formula  space group  case  functional  remark  result
Al2ILa2  P63/mmc, no. 194  -  r2SCAN+SOC  -  DOS near EF (about ±0.2 eV) 0.363 states/eV per atom
B2FeNi(100)  Pmn21, no. 31  4.6 Å thick layer  RPBE  doubtful  DOS near EF (about ±0.2 eV) 0.470 states/eV per atom
Au(110)  Fm-3m, no. 225  4.3 Å thick layer  GGA-PBEsol  -  DOS near EF (about ±0.2 eV) 0.334 states/eV per atom
CeLaMg2(110)  Fm-3m, no. 225  5.4 Å thick layer  WC  -  DOS near EF (about ±0.2 eV) 2.711 states/eV per atom; spin polarisation in the vicinity of the Fermi level 46.01 %; highest spin magnetic moment among all atomic sites 0.814 μ_B
tetragonal F2Pd(100)  -  7.2 Å thick layer  GGA-PBEsol  -  DOS near EF (about ±0.2 eV) 0.791 states/eV per atom
ordered NiGa0.5Al0.5(110)  Fm-3m, no. 225  8.1 Å thick layer  WC  -  DOS near EF (about ±0.2 eV) 0.484 states/eV per atom
CdPt2Sr2(100)  Immm, no. 71  9.1 Å thick layer  LDA  -  DOS near EF (about ±0.2 eV) 0.450 states/eV per atom
TaMo  Cmmm  -  GGA-PBEsol  -  DOS near EF (about ±0.2 eV) 0.721 states/eV per atom; avg. Fermi velocity vF 6.498 10⁵ m/s
LaMn2Ge2  I4/mmm  (101) surface, 7.5 Å film  GGA-PBE  -  DOS near EF (about ±0.2 eV) 0.738 states/eV per atom; spin polarisation in the vicinity of the Fermi level -10.41 %; highest spin magnetic moment among all atomic sites 3.212 μ_B
β-tin Si  I41/amd  -  GGA-PBEsol  -  DOS near EF (about ±0.2 eV) 0.353 states/eV per atom; avg. Fermi velocity vF 12.63 10⁵ m/s
dhcp Pd(10-10)  P63/mmc, no. 194  9.5 Å thick layer  RPBE  doubtful  DOS near EF (about ±0.2 eV) 2.127 states/eV per atom
TiW6  C2/m  (110) surface, 8.6 Å film  r²SCAN  -  DOS near EF (about ±0.2 eV) 0.741 states/eV per atom
Sb  -  (10-11)-oriented film, ≈11-Å-thick layer  GGA-PBE  doubtful: a label or description may not fit the structure that was computed  DOS near EF (about ±0.2 eV) 0.148 states/eV per atom
VTaC2  P4/mmm  (110) surface, 6.5 Å film  LDA  -  DOS near EF (about ±0.2 eV) 0.652 states/eV per atom
Ta  Im-3m  (001) surface, 16.4 Å film  GGA-PBE  -  DOS near EF (about ±0.2 eV) 1.091 states/eV per atom
InTl(11-20)  R-3m, no. 166  7.0 Å thick layer  r²SCAN  -  DOS near EF (about ±0.2 eV) 0.469 states/eV per atom